{"compound": "InGaZnO₄ in a low-density amorphous state at 5.53 g/cm³", "system": "O atom (neighbours Ga at 1.82 Å (which has 4 O), Zn at 1.89 Å (4 O), Zn at 1.90 Å (5 O)), melt-quench model no. 6, without defects, 1 eV smearing, energy calibration from the experimental ZnO peak position", "method": "LAK with a full core hole on r2SCAN geometries", "remark": "not checked against measurements; a learned potential made the glass", "peak cross-section of the O K-edge absorption (1st of 3 peaks) [Mb]": 1.06, "peak cross-section of the O K-edge absorption (2nd of 3 peaks) [Mb]": 0.98, "peak cross-section of the O K-edge absorption (3rd of 3 peaks) [Mb]": 0.41}
{"compound": "an O vacancy near the interface of amorphous HfO2 on amorphous Al2O3", "system": "1.9 Å into the amorphous Al2O3 from interface 1, at a site bonded to 3 Al", "method": "HISS", "remark": "one site in one model; not converged with the cell's size; a lower structure may be missing; the same calculation in HSE06 missed its lab check", "effective correlation energy U (charge +1) [eV]": -0.81}
{"compound": "8-formula-unit BaTiO₃ perovskite supercell with 2 Y substituted for Ba and 2 Al for Ti", "system": "stress-free SQS, one configuration, sp. gr. Cm, pseudocubic c ≥ b ≥ a", "method": "DFT-LDA", "remark": "the same calculation in PBEsol on the r2SCAN+rVV10 structure missed its lab check", "optical permittivity along a": 5.83, "optical permittivity along b": 5.83, "optical permittivity along c": 5.61}
{"compound": "ordered Hf₀.₅Zr₀.₅O₂", "space_group": "Pc, No. 7", "system": "Al–Y defect pair (Al_Zr–Y_Hf), polar orthorhombic phase, Hf and Zr in alternate (001) planes, charge -2, atom: Y with 7 O at 2.14 to 2.41 Å, part of the defect", "method": "PBEsol ΔSCF on r2SCAN geometries", "remark": "such values missed their lab check, which had only other elements", "core-level Y 3d binding-energy shift (relative to Y on Hf's site at charge -1) [eV]": -0.04}
{"compound": "the reaction SiH2Br* → SiH2* + Br* on Sc/Si-terminated ScSi(010) (axes c < a < b)", "method": "harmonic transition-state theory on RPBE//rev-vdW-DF2", "remark": "no saddle was found on the path", "log10 of the backward rate constant in s⁻¹ (300 °C, per site at unit coverages)": 5.6}
{"compound": "bare (111)-oriented aluminum surface", "system": "ordered monolayer of the thiol C12H26S (R-SH → RS* + ½ H2, R = dodecyl), molecular coverage 4.84 nm⁻², 1 per periodic cell", "method": "r2SCAN+rVV10 on rev-vdW-DF2 geometries", "remark": "this kind of calculation missed its lab check; such changes were mostly too negative; a thicker slab binds a little more weakly", "change in work function on coating [eV]": -0.94}
{"compound": "wurtzite ZnO(101̄0) hydroxylated to 3.0 terminal and 3.0 bridging OH plus 3.0 adsorbed H₂O per nm²", "system": "surface O atom (bonded to H and 3 Zn; donating an H bond to O; 1.7 Å below the adsorbate-free surface's top heavy atom) beside reacted HCOOH (split into CHO2 (on Zn) and H (on O)), adsorbate coverage of 0.75 per nm²", "method": "r2SCAN ΔSCF on r2SCAN+rVV10 geometries", "remark": "other products may be lower", "core-level O 1s binding energy (from the vacuum level of the adsorbate-free surface, calibrated to one measured line) [eV]": 536.49, "core-level O 1s binding-energy shift (relative to the substrate's own line) [eV]": 1.54, "initial-state part of the O 1s shift (relative to the substrate's own line) [eV]": 0.74, "final-state (screening) part of the O 1s shift (relative to the substrate's own line) [eV]": 0.80}
{"compound": "the aqueous cleavage of the Ti-N bond of Ti(OOH)(OH)2-NHTi(OH)3 (a cluster model of titanium nitride in peroxide) by HF", "system": "3 further explicit waters, etchant at 1 mol/L, a path on which the metal first binds the new group", "method": "PBE0-D3(BJ)/SMD//B3LYP-D4", "remark": "this method missed its lab check; the change with temperature is unreliable; the metal has fewer neighbors than in many solids, so may react far more easily than its film; the metal may hold too few waters; ωB97M-V's barriers on metals are below measured ones; forms with a further bridge, which can be much lower, were left out", "log10 of the Eyring rate per bond in s⁻¹ (80 °C, 1 mol/L of etchant)": 9.2}
{"compound": "β-Si₃N₄(0001) surface with 6.0 NH₂ and 6.0 NH groups per nm²", "system": "Ni atom (in C3NiO3; bonded to 3 C, and to N of the surface) of the adsorbed product of the step Ni(CO)4 → Ni(CO)3* + CO, adsorbate coverage of 0.67 per nm²", "method": "r2SCAN on r2SCAN+rVV10 geometries", "remark": "the product may have lower forms", "Bader charge of Ni (ground state) [e]": 0.55, "Bader charge of Ni (with the core hole, counting its charge) [e]": 0.64, "adsorbate's gain of Bader electrons with the core hole (which overstates the charge transfer)": 0.13}
{"compound": "alpha-quartz O₂Si", "space_group": "P3₂21, No. 154", "system": "Al–Li defect pair (Al_Si–Liᵢ), charge -1, spin 1/2, about C1 symmetry, nucleus: O with 2 Si at 1.60 to 1.67 Å, 1.67 Å from the atom with the most spin", "method": "hybrid DFT (HSE06)", "remark": "this charge is never the stable one", "isotropic ¹⁷O hyperfine coupling a [MHz]": -98.2, "axial ¹⁷O hyperfine coupling b (A∥ = a + 2b) [MHz]": -14.7, "quadrupole coupling eQVzz/h of ¹⁷O [MHz]": -4.93, "field-gradient asymmetry η": 0.44, "net spin on the atom (in its Voronoi cell) [electrons]": 0.112, "net s spin on the atom (in its PAW sphere) [electrons]": 0.011}
{"compound": "alpha-Al₂O₃", "system": "Ge–Si defect pair (Ge_Al–Si_Al), charge +1, spin 1/2, about C1 symmetry, nucleus: O with 3 Al at 1.85 to 1.98 Å and 1 Ge at 1.95 Å, 1.95 Å from the atom with the most spin", "method": "hybrid DFT (HSE06)", "remark": "this charge is never the stable one", "principal ¹⁷O hyperfine value (smallest in size) [MHz]": -129, "principal ¹⁷O hyperfine value (middle in size) [MHz]": -129, "principal ¹⁷O hyperfine value (largest in size) [MHz]": -192, "core-polarization part of the isotropic ¹⁷O hyperfine coupling [MHz]": 15.3}
{"compound": "hexagonal La₂O₃", "system": "Hf–H defect pair (Hf_La–Hᵢ), charge -1, spin 1/2, about Cs symmetry, nucleus: La with 7 O at 2.34 to 2.76 Å, 3.75 Å from the atom with the most spin", "method": "hybrid DFT (HSE06)", "remark": "hardly checked against measurements for such a metal; a lower, rearranged state exists; the cell is far too small for this state; the orbital term is left out, and may be large; the isotropic part lacks core polarization", "principal ¹³⁹La hyperfine value (smallest in size) [MHz]": 10.2, "principal ¹³⁹La hyperfine value (middle in size) [MHz]": 14.5, "principal ¹³⁹La hyperfine value (largest in size) [MHz]": 28.5}
{"compound": "P at the Ir(111)/α-Al₂O₃(0001) coincidence interface with Al-terminated α-Al₂O₃", "system": "solute coverage 1 atom per 0.77 nm², 3:1 coincidence cell, 30° rotation, Al₂O₃ strained -1.1% and -1.1%", "method": "DFT (r2SCAN)", "remark": "not checked against measurements; an idealized interface, with no sites tried inside the Al2O3; the cell's two interfaces act on each other across the thin layer", "segregation energy from a substitutional site in bulk Ir (negative if bound) (most stable site) [eV]": -1.27}
{"compound": "(111)-oriented germanium in which every top surface atom carries one H atom", "system": "etch step (*Ge)SiBr3 + HCl(g) → *GeH + SiBr3Cl(g) (HCl breaking the last Si-Ge back bond), 1.25 nm² surface cell", "method": "HSE06-D3(BJ)//r2SCAN+rVV10", "remark": "r2SCAN+rVV10 missed its lab check on barriers", "activation barrier (from the adsorbed state) [eV]": 2.22, "transition-state energy (relative to the separated reactants) [eV]": 1.97, "reverse barrier (from the adsorbed products) [eV]": 2.32, "overall barrier (largest rise from any state to a later one, desorption included) [eV]": 2.22}
{"compound": "4H-CSi", "system": "B–Be defect pair (B_Si–Be_Si), 4H polytype, charge 0, spin 1/2, on the hexagonal site of Si and the hexagonal site of Si, about C1 symmetry, nucleus: Si with 4 C at 1.86 to 1.90 Å, 1.86 Å from the atom with the most spin", "method": "hybrid DFT (HSE06)", "remark": "the cell is far too small for this state; the isotropic part lacks core polarization", "isotropic ²⁹Si hyperfine coupling a [MHz]": 9.43, "axial ²⁹Si hyperfine coupling b (A∥ = a + 2b) [MHz]": -0.11}
{"compound": "reaction 2 MoBr4(g) + 8/3 (CH3)2NNH2(g) → Mo2N(s) + 8/3 CH3NCH2(g) + 5/6 N2(g) + 8 HBr(g)", "method": "rev-vdW-DF2", "remark": "this method missed its lab check, putting depositions too far uphill", "electronic reaction energy [eV]": 1.99, "reaction free energy with each gas at 1 bar (200 °C) [eV]": -3.57, "reaction free energy with each gas at 1 bar (300 °C) [eV]": -4.49, "reaction free energy with each gas at 1 bar (400 °C) [eV]": -5.40}